Computed values

Within r2SCAN+D3(BJ)-ATM, the (10-10) facet of BiMg₅ [R32] (film 4.8 angstroms in thickness) (remark: doubtful) is found to have a DOS near EF (about ±0.2 eV) of 0.347 states/eV per atom.

The (100) facet of Co₄Sb₂Sc [P4₂/mnm] (film 10.9 angstroms in thickness) was studied in BEEF-vdW, where its DOS near EF (about ±0.2 eV) equals 1.116 states/eV per atom, its spin polarization ratio near the Fermi energy equals -63.41 % and its largest local spin magnetic moment μ_spin equals 1.808 μB.

Within r2SCAN meta-GGA, Pd₃Sr₂ [Cmce] is found to have a DOS near EF (about ±0.2 eV) of 0.236 states/eV per atom.

A (10-11)-oriented film of GaIn₂Sr₄ (approximately 14 Å thick, indexed in the ordered unit cell, with La on the outermost Sr sites) was studied in optB88-vdW, where its DOS near EF (about ±0.2 eV) equals 0.833 states/eV per atom.

A two-dimensional (2D) nanosheet of TaSe₂ (tantalum(IV) selenide) [R-3m] (3 ML) was studied in HSE06+D3(BJ), where its DOS near EF (about ±0.2 eV) equals 0.465 states/eV per atom.

The (10-11) facet of Ga₈MgPd₆ [R-3] (film 11.8 angstroms in thickness) was studied in DFT (PBEsol), where its DOS near EF (about ±0.2 eV) equals 0.305 states/eV per atom.

Within DFT (PBEsol), the (10-10) surface of Mg2Au4CuSn [R-3m] (6.6 Å film) (remark: doubtful) is found to have a DOS near EF (about ±0.2 eV) of 0.373 states/eV per atom.

A (10-10)-oriented film of Cd₂Sm (about 9 Å thick, with indium in place of the outermost cadmium) was studied in r2SCAN meta-GGA, where its DOS near EF (about ±0.2 eV) equals 1.674 states/eV per atom, its spin polarization ratio near the Fermi energy equals 51.69 % and its largest local spin magnetic moment μ_spin equals 5.535 μB.

Within r2SCAN+SOC, the (11-20) facet of C₂N₂TaTi₃ [R-3m] (film 6.1 angstroms in thickness) is found to have a DOS near EF (about ±0.2 eV) of 0.478 states/eV per atom.

Within DFT (PBEsol), ClCuI [P-1] is found to have a DOS near EF (about ±0.2 eV) of 0.542 states/eV per atom, a polycrystalline shear modulus in the Voigt-Reuss-Hill approximation of 8.88 GPa, a Young's modulus E in the Hill approximation of 22.86 GPa, a Hill-averaged Poisson ratio of 0.287, a longitudinal acoustic velocity (polycrystalline average) of 2.467 km/s and a shear sound speed (polycrystalline) of 1.349 km/s.

The (10-10) facet of Bi₂GaZr₆ [P-62m] (film 19.9 angstroms in thickness) was studied in optPBE-vdW, where its DOS near EF (about ±0.2 eV) equals 0.774 states/eV per atom.

Within DFT (PBEsol), the (100) facet of NNb₂Zr [P4/nmm] (film 6.6 angstroms in thickness) is found to have a DOS near EF (about ±0.2 eV) of 0.971 states/eV per atom.

Mo₃Ti₅ [P4/mmm] was studied in HSE06 hybrid DFT, where its DOS near EF (about ±0.2 eV) equals 1.073 states/eV per atom.

IrPdTe₃ [Cmc2₁] was studied in r2SCAN meta-GGA, where its DOS near EF (about ±0.2 eV) equals 0.558 states/eV per atom.

A (100)-oriented film of Ag₅Pt₂ (film thickness ~9 Å, {310}-oriented with respect to the parent cubic axes, Hg in place of the outermost Ag) was studied in r2SCAN meta-GGA (remark: doubtful), where its DOS near EF (about ±0.2 eV) equals 0.401 states/eV per atom.

Within r2SCAN meta-GGA, the (10-11) surface of RhPd4 [R-3m] (7.1 Å film) (remark: doubtful: the average over energy may be far from the value at the Fermi level itself, and can even change the other way) is found to have a DOS near EF (about ±0.2 eV) of 1.767 states/eV per atom.